DFT results

## non-crystalline In–Ga–Zn oxide with [In]:[Ga]:[Zn] = 1:1:4, Zn atom (neighbours O at 1.93, 1.96 and 1.97 Å; H at 1.80 Å; nearest metal Zn at 2.88 Å; 1.8 Å from the defect) at an O vacancy holding two H (charge +1; as two H on metals; the missing O was bonded to 1 In and 3 Zn; nearest metals Zn at 1.8 Å, Zn at 1.9 Å, Zn at 2.1 Å, In at 2.6 Å and Ga at 3.2 Å)
LAK on r2SCAN geometries results
remark: a learned potential made the glass; the isotropic part lacks core polarization; this form is never the stable one in HSE06
⁶⁷Zn isotropic hyperfine parameter A_iso: 14.7 MHz
principal value of A(⁶⁷Zn) with the smallest magnitude: 8.5 MHz
intermediate-magnitude ⁶⁷Zn A-tensor principal component: 11.6 MHz
principal ⁶⁷Zn HFCC (largest in magnitude): 23.9 MHz

## amorphous In-Zn mixed oxide with a molar In-to-Zn ratio of 1:2, metal with the most spin at interstitial H (charge 0; with a neutral H atom or a hole on O)
LAK on r2SCAN geometries results
remark: a learned potential made the glass; the isotropic part lacks core polarization; such forms are almost never the stable ones; some sites aren't minima in HSE06; most sites ionize in HSE06
isotropic ⁶⁷Zn hyperfine coupling (mean over 12 sites where that is Zn): -36.0 MHz
isotropic ⁶⁷Zn hyperfine coupling (lowest of 12 sites where that is Zn): -67.0 MHz
isotropic ⁶⁷Zn hyperfine coupling (highest of 12 sites where that is Zn): 4.0 MHz
scatter (1σ) of the isotropic ⁶⁷Zn hyperfine coupling (over 12 sites where that is Zn): 22 MHz

## amorphous In-Ga-Zn oxide (In:Ga:Zn = 3:2:1), Zn atom (neighbours O at 1.93, 1.99, 2.01 and 2.12 Å; H at 1.68 Å; nearest metal In at 3.06 Å; 1.68 Å from the defect) at interstitial H (charge 0; as H on metal; nearest metals Zn at 1.7 Å, Ga at 2.5 Å, In at 2.8 Å, Ga at 2.9 Å and In at 2.9 Å)
HSE06 on r2SCAN geometries results
remark: a learned potential made the glass; the isotropic part lacks core polarization; this form is never the stable one in HSE06
⁶⁷Zn isotropic hyperfine parameter A_iso: -63.5 MHz
principal value of A(⁶⁷Zn) with the smallest magnitude: -42.2 MHz
intermediate-magnitude ⁶⁷Zn A-tensor principal component: -63.8 MHz
principal ⁶⁷Zn HFCC (largest in magnitude): -84.5 MHz

## amorphous Ga-Zn mixed oxide with a molar Ga-to-Zn ratio of 1:5, Zn atom (neighbours O at 1.95, 1.97 and 2.06 Å; nearest metal Zn at 2.70 Å; 1.8 Å from the defect) at an O vacancy (charge +1; the missing O was bonded to 1 Ga and 2 Zn; nearest metals Zn at 1.5 Å, Zn at 1.8 Å, Ga at 2.9 Å, Zn at 3.0 Å and Zn at 3.5 Å)
HSE06 on r2SCAN geometries results
remark: not checked against measurements; a learned potential made the glass; it may ionize in a larger cell; the isotropic part lacks core polarization; this form is never the stable one in HSE06
⁶⁷Zn isotropic hyperfine parameter A_iso: 179 MHz
principal value of A(⁶⁷Zn) with the smallest magnitude: 169 MHz
intermediate-magnitude ⁶⁷Zn A-tensor principal component: 179 MHz
principal ⁶⁷Zn HFCC (largest in magnitude): 189 MHz

## amorphous Ga-Zn oxide (Ga:Zn = 1:2), Zn atom (neighbours O at 1.94, 1.95 and 2.01 Å; nearest metal Zn at 2.90 Å; 3.78 Å from the defect) at an O vacancy holding one H (charge 0; as H on metal; the missing O was bonded to 1 Ga and 3 Zn; nearest metals Zn at 1.7 Å, Zn at 1.9 Å, Zn at 2.3 Å, Ga at 2.7 Å and Zn at 3.3 Å)
LAK on r2SCAN geometries results
remark: not checked against measurements; a learned potential made the glass; the isotropic part lacks core polarization; this form is never the stable one in HSE06
⁶⁷Zn isotropic hyperfine parameter A_iso: 113 MHz
principal value of A(⁶⁷Zn) with the smallest magnitude: 106 MHz
intermediate-magnitude ⁶⁷Zn A-tensor principal component: 109 MHz
principal ⁶⁷Zn HFCC (largest in magnitude): 125 MHz

## amorphous InGaZnO4 generated with a cooling rate of 270 K/ps, Zn atom (neighbours O at 1.86, 2.02, 2.11 and 2.18 Å; H at 1.68 Å; nearest metal Zn at 2.71 Å; 1.68 Å from the defect) at interstitial H (charge 0; as H on metal; nearest metals Zn at 1.7 Å, Zn at 1.7 Å, Zn at 2.6 Å, Zn at 2.7 Å and Zn at 3.0 Å)
LAK on r2SCAN geometries results
remark: a learned potential made the glass; the isotropic part lacks core polarization; this form is never the stable one in HSE06
⁶⁷Zn isotropic hyperfine parameter A_iso: -1.0 MHz
principal value of A(⁶⁷Zn) with the smallest magnitude: -0.2 MHz
intermediate-magnitude ⁶⁷Zn A-tensor principal component: 15.3 MHz
principal ⁶⁷Zn HFCC (largest in magnitude): -18.0 MHz

## non-crystalline In–Ga–Zn oxide with [In]:[Ga]:[Zn] = 1:3:6, Zn atom (neighbours O at 1.93, 1.95, 1.98 and 2.16 Å; nearest metal Ga at 2.76 Å; 4.8 Å from the defect) at an O vacancy (charge +1; the missing O was bonded to 2 Ga and 2 Zn; nearest metals Ga at 1.8 Å, Zn at 2.2 Å, Zn at 2.4 Å, Ga at 3.0 Å and Zn at 3.1 Å)
HSE06 on r2SCAN geometries results
remark: not checked against measurements; a learned potential made the glass; it may ionize in a larger cell; the isotropic part lacks core polarization; this form is never the stable one in HSE06
⁶⁷Zn isotropic hyperfine parameter A_iso: 31.8 MHz
principal value of A(⁶⁷Zn) with the smallest magnitude: 30.3 MHz
intermediate-magnitude ⁶⁷Zn A-tensor principal component: 31.2 MHz
principal ⁶⁷Zn HFCC (largest in magnitude): 34.0 MHz

## amorphous In-Zn oxide (In:Zn = 5:1), Zn atom (neighbours O at 1.93, 1.97, 2.00 and 2.13 Å; nearest metal Zn at 3.00 Å; 4.0 Å from the defect) at interstitial H (charge 0; as H on metal; nearest metals Zn at 1.7 Å, In at 2.1 Å, In at 3.0 Å, In at 3.1 Å and In at 3.2 Å)
LAK on r2SCAN geometries results
remark: a learned potential made the glass; the structure isn't a minimum in HSE06; the isotropic part lacks core polarization; this form is never the stable one in HSE06
⁶⁷Zn isotropic hyperfine parameter A_iso: -10.7 MHz
principal value of A(⁶⁷Zn) with the smallest magnitude: -4.6 MHz
intermediate-magnitude ⁶⁷Zn A-tensor principal component: -13.1 MHz
principal ⁶⁷Zn HFCC (largest in magnitude): -14.4 MHz